- gas-phase dissociation FeCp(CO) → FeCp + CO: r²SCAN-D4//ωB97X-D3(BJ) (remark: not checked against measurements; a ground state's spin is unsure) bond dissociation energy at 0 K 2.30 eV
- gas-phase dissociation ZnCl(OtBu) → Zn(OtBu) + Cl: ωB97M-V//ωB97X-D3(BJ) (remark: not checked against measurements) bond dissociation energy at 0 K 4.53 eV
- gas-phase dissociation MgCp(NCO) → Mg(NCO) + Cp: PBE0-D3(BJ)//ωB97X-D3(BJ) (remark: not checked against measurements) bond dissociation energy at 0 K 3.48 eV
- bond scission in a free SiF₃(NH₂) molecule to form SiF₃ and NH₂: B2GP-PLYP-D3(BJ)//ωB97X-D3(BJ) (remark: not checked against measurements) bond dissociation energy at 0 K 5.03 eV
- the gas-phase dissociation ZnMe(hfac) → ZnMe + hfac, hfac: hexafluoroacetylacetonato: PBE0-D3(BJ)//ωB97X-D3(BJ) (remark: not checked against measurements) bond dissociation energy at 0 K 4.37 eV
- reaction MoF(NH₂)(g) → Mo(NH₂)(g) + F(g): ωB97M-V//ωB97X-D3(BJ) (remark: not checked against measurements; a structure keeps a stray imaginary mode) bond dissociation energy at 0 K 5.58 eV
- the gas-phase dissociation W(NH2) → W + NH2: ωB97M-V//ωB97X-D3(BJ) (remark: not checked against measurements; includes a large, rough spin-orbit shift; a ground state's spin is unsure) bond dissociation energy at 0 K 3.97 eV
- bond scission in a free Si(SiCl₃)Cl molecule to form SiCl and SiCl₃: B2GP-PLYP-D3(BJ)//ωB97X-D3(BJ) (remark: not checked against measurements) bond dissociation energy at 0 K 2.53 eV
- gas-phase dissociation MoCpBr → MoCp + Br: B2GP-PLYP-D3(BJ)//ωB97X-D3(BJ) (remark: not checked against measurements) bond dissociation energy at 0 K 4.91 eV
- gas-phase dissociation AlH(OMe) → AlH + OCH3: B2GP-PLYP-D3(BJ)//ωB97X-D3(BJ) (remark: not checked against measurements) bond dissociation energy at 0 K 3.50 eV
- gas-phase dissociation MoCl2(PMe3) → MoCl(PMe3) + Cl: B2GP-PLYP-D3(BJ)//ωB97X-D3(BJ) (remark: not checked against measurements) bond dissociation energy at 0 K 4.10 eV
- bond scission in a free SnCl₂(CO) molecule to form SnCl₂ and CO: PBE0-D3(BJ)//ωB97X-D3(BJ) (remark: not checked against measurements) bond dissociation energy at 0 K 0.21 eV